| Crystal | Symmetry | System | Functional | Remark | Hole mass (harmonic mean over directions) [m_e] |
|---|---|---|---|---|---|
| lead zirconium hafnium oxide (Pb₂ZrHfO₆) | Pmm2 | biaxial ε∥ = -2%, (001) plane | DFT-PBEsol | doubtful | 0.518 |
| MgGeN2 | R3m | - | DFT-r2SCAN | doubtful | 0.538 |
| ordered Si₀.₅Ge₀.₅O₂ | P2₁/c | (001) in-plane biaxial strain of +2.25%, no out-of-plane cell relaxation | mBJ | - | 1.614 |
| lead(II) titanate | Amm2 | in the unit cell of BaTiO₃ | RPBE | - | 0.580 |